First-principles data

According to HSE06, a Li_{Mg}-Li_{Mg} pair in magnesia (charge 0, spin 1, about D2h symmetry, nucleus: Li with 4 O at 1.99 to 2.12 Å, part of the defect, 2.38 Å from the atom with the most spin, mean of 2 alike) (remark: HSE06, which gave the structure, may spread the hole too far) has a smallest-magnitude principal value of the ⁷Li hyperfine tensor of -1.25 MHz, an A(⁷Li) principal value (middle in magnitude) of -2.43 MHz and a largest-magnitude principal component of the ⁷Li HFC tensor of -4.18 MHz.